Calculated properties

tetragonal LiLaMo₂O₈ (I-4) was studied in r2SCAN, where its density ρ equals 4.81 g/cm^3, its signed distance to the hull of all other phases (positive above) equals 14 meV per atom and its cohesive energy Ec equals 5.89 eV atom⁻¹.
Nb3CN2 (P-3m1) was studied in PBE, where its bulk elastic modulus equals 299 GPa.
rhombohedral RbRu(CO₃)₂ (R-3) was studied in r²SCANh, where its net magnetization equals 0.0 μB/atom.
hexagonal Li₇O₂N (P6₃/mmc) was studied in r2SCAN, where its density ρ equals 1.91 g/cm^3, its signed distance to the hull of all other phases (positive above) equals 29 meV per atom and its cohesive energy Ec equals 3.49 eV atom⁻¹.
monoclinic Y₃Mn₅O₁₂ (Pm) was studied in r2SCAN, where its E_form equals -2.8 eV atom⁻¹.
orthorhombic Rb₂Ni₃Se₄ (Fmmm) was studied in HSE06, where its calculated bandgap energy equals 1.7 eV.
OsO2F (C2221) was studied in r2SCAN, where its altermagnetic (AM) stabilisation energy ΔE = min(E_non-AM) − min(EAM) equals 15.5 meV per magnetic atom, its avg. altermagnetic splitting ΔE_avg equals 0.202 eV, its maximal altermagnetic spin-splitting energy equals 0.83 eV and its current spin polarization along the optimal direction equals 48 %.
monoclinic Y₂NiFeO₆ (P2₁/c) was studied in r2SCAN, where its density ρ equals 5.93 g/cm^3 and its cohesive energy Ec equals 6.12 eV atom⁻¹.
Within r2SCAN, CsLi2I3 (P-4m2) is found to have a calculated bandgap energy of 4.7 eV.
RbPrTe4 (P4/nbm) was studied in HSE06 (remark: 4f levels left out), where its calculated smallest direct gap equals 1.59 eV.
rhombohedral NbVO₂ (R-3m) was studied in r2SCAN, where its net magnetization equals 0.1 μB/atom.
monoclinic Na₂NiPdF₆ (P2₁/c) was studied in PBE, where its E_form equals -2.0 eV atom⁻¹.
simple cubic arsenic was studied in PBE, where its net magnetization equals 0.0 μB/atom.
Within PBE, Be2ScAlO5 (Cc) is found to have an E_form of -2.9 eV atom⁻¹.
monoclinic Ba₂Eu(BO₃)₂ (C2/m) was studied in r2SCAN, where its net magnetization equals 0.6 μB/atom.
triclinic CON₂S₂ (P-1) was studied in r²SCAN+D4, where its net magnetization equals 0.0 μB/atom.
Within r²SCAN+U+rVV10, Na2Fe3O6 (C2/m) is found to have an E_form of -1.6 eV atom⁻¹.
tetragonal NbMo₂Al (P4₂/mmc) was studied in r2SCAN, where its net magnetization equals 0.0 μB/atom.
Within r2SCAN, monoclinic AgP₂O₆ (P2₁) is found to have an E_form of -1.8 eV atom⁻¹.
rhombohedral La₃Mn₂Fe₃O₁₂ (R3) was studied in r2SCAN (remark: the magnetic order is undecided), where its maximum on-site magnetic moment equals 4.15 Bohr magnetons, its saturation magnetization equals 0.15 T and its lowest energy among non-FM spin configurations, referenced to FM equals -164 meV per magnetic atom.
trirutile-type manganese antimonate was studied in r2SCAN, where its E_form equals -1.7 eV atom⁻¹.
Within r²SCAN+rVV10, tetragonal rubidium orthovanadate (I-42m) is found to have a volume of 20 Å³ per atom.
K2CuMnF6 (I4/mmm) was studied in r2SCAN, where its E_form equals -2.7 eV atom⁻¹.
Within r²SCAN+U, rhombohedral FeAl₃O₆ (R3) is found to have a Debye average elastic wave velocity (vm) of 6.29 km/s, a maximum speed of sound in any direction of 10.40 km/s, a speed of the slowest acoustic mode in its slowest direction of 5.11 km/s, a polycrystalline specific acoustic impedance ρv_L of 43.2 MRayl and a Cahill–Watson–Pohl κL,min at room temperature of 1.72 W/(m K).
triclinic strontium hydroxyfluoride (P1) was studied in r²SCAN+rVV10, where its density ρ equals 4.19 g/cm^3 and its cohesive energy Ec equals 4.82 eV atom⁻¹.
tetragonal LiYAuGe₂ (I-4m2) was studied in r2SCAN, where its calculated bandgap energy equals 0.0 eV.
Within r2SCAN, rhombohedral CaNiF₆ (R-3) is found to have a density ρ of 3.46 g/cm^3, a signed distance to the hull of all other phases (positive above) of -95 meV per atom and a cohesive energy Ec of 4.18 eV atom⁻¹.
hexagonal HfWC₂ (P6₃/mmc) was studied in PBE, where its signed distance to the hull of all other phases (positive above) equals 10 meV per atom.
tetragonal La₂VO₅ (I4mm) was studied in r2SCAN, where its density ρ equals 5.93 g/cm^3, its signed distance to the hull of all other phases (positive above) equals 113 meV per atom and its cohesive energy Ec equals 6.64 eV atom⁻¹.
NH3Br (Cm) was studied in rev-vdW-DF2, where its density ρ equals 1.81 g/cm^3.
Within r2SCAN, Cs2CuAuO2 (Fmmm) is found to have a volume of 26 Å³ per atom.
rhombohedral Si₂O₃Cl₂ (R-3) was studied in r²SCAN+D4, where its calculated smallest direct gap equals 6.39 eV.